DFT results

| compound | space group | functional | volume [A^3/atom] |
|---|---|---|---|
| W2Co3PtNi2 | Pmm2 | DFT (r2SCAN) | 12 |
| Ca2ZrPt7P3 | I-4m2 | r²SCAN+SOC | 17 |